Computed values

formula & space group & functional & lowest q = 0 optical phonon frequency ν_opt (minus sign if imaginary) [1/cm] \\
\hline
tetragonal MgPdPtGe2 & I-4m2, No. 119 & MACE-MPA-0 (machine-learned potential) & 28.21 \\